First-principles data

formula & space group & system & experimental value & method & remark & result \\
\hline
MnCr2S4 & Fd-3m, No. 227 & neutral v_Cr, 28-atom cell & - & SCAN & - & net spin magnetic moment per cell 4 μ_B; max. atomic spin moment ms 4.015 μ_B \\
PtIrPd2Ge2Si2 & Pm, No. 6 & - & - & MACE-MPA-0 (machine-learned potential) & - & transverse elastic wave velocity in the polycrystal 2.330 km/s; Debye temperature (elastic) 311.2 K \\
Cs2Ca2Br5Cl & I4/mmm, No. 139 & - & - & DFT (PBE) & - & volume per atom 37.4 Å³ per atom \\
La2Cu2Cd(100) & Cmmm, No. 65 & 8.7 Å film & - & DFT (PBE) & - & DOS within ~0.2 eV of EF 1.039 states/eV per atom \\
Cd2SeTe & P-4m2, No. 115 & As_Te, under -2.4% of biaxial strain in the (001) plane, 1 in 8 & - & DFT (PBEsol) & - & unit-cell parameter a 4.351 Å; c-axis lattice parameter 6.424 Å; average of the 4 shortest interatomic distances from the doping site 2.572 Å; relative variation of the volume per atom -0.823 % \\
NaCl-type CsH & - & - & - & DFT (PBEsol) & - & ω_max(Γ) of the simulation cell 488.9 cm-1 \\
AuScO2(10-10) & P6_3/mmc, No. 194 & 11.2 Å film & - & WC & - & electron affinity (EA) 3.34 eV \\
BN & Fmm2, No. 42 & nanosheet, 3 layers & - & rev-vdW-DF2 & - & ionization potential 5.88 eV \\
SiP2 & Pbam, No. 55 & nanosheet, 2 layers & - & PBE+D3(BJ) & - & ionization potential 5.21 eV \\
defect chalcopyrite CdGa2Se4 & - & - & electronic permittivity 6.7 (in the basal plane) & DFT (PBE) & - & mean clamped-ion dielectric constant 7.441; polarization-averaged long-wavelength refractive index 2.728 \\
Hg3ZnCdSeTe4 & Cm, No. 8 & - & - & PET-OMat-S (machine-learned potential) & - & bulk modulus K 36 GPa \\
MgZnTe2(11-20) & P3m1, No. 156 & 6.6 Å film & - & HSE06@PBE & - & ionization potential 6.06 eV \\
Ba-122 (BaFe2As2) & - & (100) slab, 4.0 Å film & - & DFT (PBE) & doubtful & average distance from each atom to its closest neighbor 2.479 Å; height difference between the highest and lowest nuclei in the film 3.445 Å; minimum atomic pair distance r_min 2.276 Å \\
Sn2GeSi & P3m1 & - & - & DFT-LDA & - & shear modulus (VRH average) 27.76 GPa; modulus of elasticity (Hill average) 71.76 GPa; elastic constant C11 91.76 GPa; elastic constant C12 43.62 GPa; elastic constant C13 31.52 GPa \\
K2PbPCl & Cmmm, No. 65 & - & - & DFT (PBE) & - & frequency of the lowest Γ-point optical mode (negative values denote imaginary frequencies) -151.2 cm-1 \\
WNb2MoO10 & P-4m2 & - & - & hybrid DFT (HSE06) & - & calculated bandgap energy 0.00 eV \\
Ta2Mo2AsP3(010) & Cm, No. 8 & 8.3 Å film & - & DFT (PBEsol) & - & DOS within ~0.2 eV of EF 0.599 states/eV per atom \\
W2MoSi6(110) & C2/m, No. 12 & 8.5 Å film & - & DFT (PBEsol) & - & E_vac − EF 4.73 eV \\
Ga3PAs2(010) & Imm2, No. 44 & 5.9 Å film & - & RPBE+D3 & - & γ_surf 0.79 J/m² \\
GaAlN2 & P4/mmm, No. 123 & - & - & PBE0@PBE & - & calculated bandgap energy 3.09 eV \\
Sc8InGaAl2N12 & P-1, No. 2 & - & - & r2SCAN+rVV10 & doubtful: it includes the strain energy of another functional's geometry & formation energy per atom -1.72 eV atom⁻¹ \\
WSiC2 & P6_3mc, No. 186 & - & - & DFT-LDA & - & formation energy per atom 0.30 eV atom⁻¹ \\
Cu2Mn2AsSb & P4mm, No. 99 & neutral As_Sb, 24-atom cell, from the pure elements & - & DFT-LDA & doubtful: it includes the strain energy of another functional's geometry & energy of formation -0.75 eV \\
FeCoP2S6 & C2 & sheet, 2 layers & - & hybrid DFT (HSE06) & - & net magnetic moment μ 0.50 Bohr magnetons per atom \\